Computed values

| Crystal | Space group | Case | Theory | Remark | Result |
|---|---|---|---|---|---|
| diamond cubic Si | Fd-3m | B–Mn defect pair (B_Si–Mn_i), charge 0, spin 2, about Cs symmetry, nucleus: Mn with 1 B at 2.25 Å and 9 Si at 2.41 to 2.81 Å, part of the defect and with the most spin | HSE | - | spin-up minus spin-down electron count in the atom's Voronoi cell 3.746 electrons; PAW-sphere s spin population of the atom 0.024 electrons; p-orbital spin population in the atom's PAW sphere 0.027 electrons; integrated d spin density inside the atomic PAW sphere 3.614 electrons |
| wurtzite GaN with Mg on 8.33% of the cation sites and Ti on 8.33% of the cation sites | - | stress-free, one quasi-random Ga40Mg4Ti4N48 cell | r2SCAN+rVV10 | this method missed its lab check | ε∞ (E ⊥ c) 5.61; high-frequency dielectric constant parallel to the c axis 5.85 |
| Sn impurity at the coincidence interface of (111)-oriented Cu and (0001)-oriented Ti | - | one solute atom per 0.66 nm², matched at 4:3 surface cells, rotated by 30°, Ti strained by -0.6% and -0.6% | r²SCAN | not checked against measurements; an idealized interface, with no sites tried inside the Ti; the conductor would break within itself first | solute segregation energy from a bulk Cu substitutional site to the Ti fracture surface (negative = favourable) -1.48 eV |
| amorphous HfO2 with 6.7 OH per 100 Å² of surface | - | reaction butanal → C4H7O* + H* (as an enolate), 1.19 nm² cell, gas at 10 Pa | transition-state theory on r2SCAN+rVV10 | this method missed its lab check on sticking probabilities; a by-product's leaving isn't counted; one patch of a glass that a learned potential made; the product can fall back, so it assumes a further step that takes 1 s | base-10 logarithm of the per-site net rate in s⁻¹ at 150 °C, assuming no competing reactions -2.6; base-10 logarithm of the per-site net rate in s⁻¹ at 250 °C, assuming no competing reactions -4.5; base-10 logarithm of the per-site net rate in s⁻¹ at 350 °C, assuming no competing reactions -5.9; base-10 logarithm of the per-site net rate in s⁻¹ at 450 °C, assuming no competing reactions -7.0 |
| ferroelectric NbLiO3 | R3c | substitutional F on the O site, in the growth that favours it most, with chemical potentials relative to the elements of -4.34 eV for F and -3.56 eV for O | r2SCAN with HSE06 band edges + a polaron self-interaction correction | not checked against measurements | formation energy in the 0 charge state with the Fermi level at the valence band maximum 0.76 eV |
| single Se atom adsorbed on free-standing puckered GeSe monolayer | - | - | r2SCAN+rVV10 | not checked against measurements | binding energy of the free neutral atom to the sheet (positive if bound) 2.48 eV |
| gas-phase negative ion formation via e⁻ + AlF3(CO) → AlF2(CO) + F⁻ | - | - | r2SCAN-D4//ωB97X-D3(BJ) | not checked against measurements | minimum energy thermochemically required for the reaction at 0 K 3.26 eV |
| interstitial O at the coincidence interface of Si-terminated CoSi2(111) with bcc Ta(110) | - | one solute atom per 1.22 nm², matched at 5:8 surface cells, rotated by 24.7°, Ta strained by 0.5% and -1.5% | r²SCAN | this method missed its lab check; an idealized interface, with no sites tried inside the Ta; the conductor would break within itself first | Rice-Wang ΔW_sep per solute, solute retained on the cleaved Ta surface (< 0 embrittling) -1.51 eV; ΔW_sep per unit area, solute staying with the Ta slab on separation -0.20 J m-2 |
| β-Ga2O3 | C2/m | substitutional Te on the O site, on the O site with 4 Ga neighbours at a mean 2.01 Å, net spin 0 μB at charge +6 and 1 μB at charge +5, in a metastable form at charge +5 | r²SCAN | it has rearranged away from the named sites; the same atoms are lower as another defect; one charge is never the lowest (negative U); an unsure charge correction; from an extrapolated curve; such values missed their lab check | lattice relaxation energy in charge state +5, starting from the relaxed structure of charge state +6 1.63 eV; Huang-Rhys parameter for charge state +5, from the relaxed geometry of charge state +6 43 |
| N_O defect in amorphous InGaZnO4 | - | at an O site originally bonded to Ga at 1.85 Å, Ga at 1.86 Å, Zn at 2.11 Å, Fermi level at the conduction band minimum, against ½N2 and ½O2 | HSE | a learned potential made the glass; not checked against measurements, and a related check on crystals missed; one site in one model | E^f (q = -1) 3.69 eV |
| regular Si atom (as a self-trapping site) near the interface of monoclinic HfO2(001) on amorphous SiO2 | - | 0.6 Å into the amorphous SiO2 from interface 1, at a site bonded to 4 O | TASK | one site in one model; shallow levels aren't counted; includes a wider rearrangement of the stack; the carrier is trapped on other atoms nearby | q_stable at EF = E_VBM of monoclinic HfO2 2 e; most stable charge state with the Fermi level at the conduction-band minimum of monoclinic HfO2 -2 e |
| bare (110) face of RuAl | - | C atom (in CH3; bonded to 3 H, and to 2 Ru of the surface) of reacted SiMe3Cl (split into C2H6Si (on Ru), CH3 (on Ru) and Cl (on Al and Ru)), coverage 1.00 per nm² | r2SCAN on r2SCAN+rVV10 geometries | other products may be lower | ground-state Bader charge of C -0.31 e; final-state Bader charge of C, including the core-hole charge -1.09 e; screening electrons gained by the adsorbate with the core hole (Bader count, which overstates charge transfer) 0.73 |